First-principles data

compound & symmetry & system & functional & remark & result & experiment \\
\hline
TiCuAl$_2$(1 1 0) slab & P4/mmm & 6.0 Å thick & rev-vdW-DF2 & doubtful: it includes the strain energy of another functional's geometry & surface formation energy 1.60 J m-2 & - \\
zinc-blende SiGe & F-43m & - & AM05 & - & calculated VBM–CBM gap 0.63 eV & Si0.5Ge0.5 (alloy, amorphous): optical gap = 1.43 eV (film, hydrogenated a-Si,Ge:H, about 50 at.% Ge, magnetron sputtered, Tauc plot) \\
Mg$_3$ZnO$_4$ & P2$_1$/m & substitutional nitrogen impurity at the oxygen site (N$_\text{O}$) (next to 3 Mg and 3 Zn), site fraction 1/16 & SevenNet-l3i5 (machine-learned potential) & - & substitutional energy 4.51 eV & - \\
Bi$_3$SbSe$_6$ & - & nanosheet & HSE06@PBE & doubtful & electron affinity 4.80 eV & - \\
Sn$_2$Pb$_3$Si$_3$ & P3m1 & substitutional phosphorus impurity at the silicon site (P$_\text{Si}$) (site 1 of 3), 16.7% P doping & RPBE & - & density of electronic states g(E) within roughly 0.4 eV on either side of the Fermi level 0.215 states/eV per atom & - \\
GeSc$_2$SeTe$_3$(1 0 0) slab & Imm2 & 11.4 Å thick & DFT (PBEsol) & - & surface formation energy 0.25 J m-2 & - \\
MoW$_2$O$_9$ & Cmmm & - & DFT (PBE) & - & density 5.508 g/cc; average nearest-neighbor distance ⟨d$_{NN}$⟩ 1.912 Å; cell length a 7.444 Å; b-axis lattice constant 12.88 Å; lattice parameter c 3.823 Å; average distance d$_{avg}$ from W to the 6 nearest atoms 1.914 Å & - \\
SnSiO$_4$(1 0 0) slab & P$\bar{4}$2$_1$m & 4.5 Å thick & HSE06@PBE & - & ionization energy 9.30 eV & - \\
Y2ScInN4 & Cm & (010) surface, 8.4 Å film & optB88-vdW & - & ionization energy 3.34 eV & - \\
hexagonal La$_2$O$_2$S(11$\bar{2}$0) slab & - & 8.0 Å thick & SevenNet-l3i5 (machine-learned potential) & - & surface formation energy 0.82 J m-2 & - \\
MgCdTi2O6 & R3 & - & r2SCAN meta-GGA & - & cell volume per atom 10.9 Å³ per atom & - \\
Cu3Au-type HfRh$_3$(1 1 1) slab & - & 4.5 Å thick & DFT (PBE) & - & average nearest-neighbor distance ⟨d$_{NN}$⟩ 2.652 Å; slab thickness between the outermost nuclei 2.148 Å; smallest interatomic separation 2.652 Å & - \\
SrCdGeTe4 & P-42m & (100) surface, 21.0 Å film & DFT (PBE) & - & ionization energy 5.33 eV & - \\
HfNbTa4Si12 & I222 & - & DFT (PBEsol) & - & density of electronic states g(E) within roughly 0.4 eV on either side of the Fermi level 0.285 states/eV per atom; excess enthalpy over a mechanical mixture of C222 HfTa$_2$Si$_6$ and C222 NbTa$_2$Si$_6$ 0.655 meV atom⁻¹ & - \\
MgAg$_2$SiS$_4$ & I$\bar{4}$ & neutral vacant magnesium site (Va$_\text{Mg}$), cell size N$_{atoms}$ = 32 & DFT (PBEsol) & - & average outward displacement of the defect's nearest neighbors -0.152 Å; max. displacement of host atoms 0.213 Å & - \\
Co$_2$HfSi$_2$ & I4/mmm & neutral interstitial hydrogen (H$_\text{i}$), cell size N$_{atoms}$ = 25 & DFT-LDA & - & density of electronic states g(E) within roughly 0.4 eV on either side of the Fermi level 0.543 states/eV per atom & - \\